{"compound": "non-crystalline SiO2 with OH, rearranged, then with added HCl at an areal density of 2.8 nm⁻²", "system": "recoil ejection of Cl from the surface, kick along the outward normal to the Cl atom, which has no covalent bonds to the surface and lies 0.25 Å below the highest atom, 1.45 nm² cell at 0 K", "method": "r2SCAN", "remark": "a learned potential made the glass", "Cl-H distance at its nearest contact with the surface (before the kick) [Å]": 1.85, "q(Cl) of the kicked atom (Bader partitioning, before recoil) [e]": -0.70}